When gallium monosulfide (GaS) (No. 225) is calculated with r2SCAN (remark: doubtful: it includes the strain energy of another functional's geometry), the energy relative to the R-3m structure is 308.8 meV/atom.